Simulation summary

triclinic C8H12Br2N5ORe (No. 2) / r²SCAN+rVV10 shifted to the HSE06 gap / real part of the refractive index at 589 nm with the electric field 21° off the b axis 1.83 / refractive index n at 37° from [100] (λ = 589 nm) 1.95 / refractive index n for 589 nm light polarised at 24° to the c axis 2.05
orthorhombic LiTl2PS4 (No. 70) / r²SCAN+rVV10 shifted to the HSE06 gap / refractive index along the a axis at 589 nm 2.51 / refractive index nb at 589 nm 2.55 / c-axis refractive index at 589 nm 2.50
triclinic C8H16Cl2N2OPtS (No. 2) / r²SCAN+rVV10 shifted to the HSE06 gap / refractive index n at 23° from [100] (λ = 589 nm) 1.66 / real part of the refractive index at 589 nm with the electric field 49° off the b axis 1.82 / refractive index n for 589 nm light polarised at 42° to the c axis 1.88
trigonal MnPdPtO6 (No. 163) / r²SCAN shifted to the HSE06 gap / ordinary refractive index at 589 nm 3.74 / c-axis refractive index at 589 nm 3.40
trigonal CsRbNiH6 (No. 156) / r²SCAN+rVV10 shifted to the HSE06 gap / ordinary refractive index at 589 nm 1.89 / c-axis refractive index at 589 nm 1.84
TiP2O6F2 (P-3m1) / r²SCAN+rVV10 shifted to the HSE06 gap / ordinary refractive index at 589 nm 1.82 / c-axis refractive index at 589 nm 1.69
CaIrF5 (C2/c) / r²SCAN shifted to the HSE06 gap / refractive index nb at 589 nm 1.57 / refractive index at 589 nm normal to the bc plane 1.58 / c-axis refractive index at 589 nm 1.67
triclinic FeAl2SnO6 (No. 1) / r²SCAN+U shifted to the HSE06 gap / refractive index n for 589 nm light polarised at 22° to the c axis 1.92 / refractive index n at 36° from [100] (λ = 589 nm) 1.96 / real part of the refractive index at 589 nm with the electric field 16° off the b axis 1.98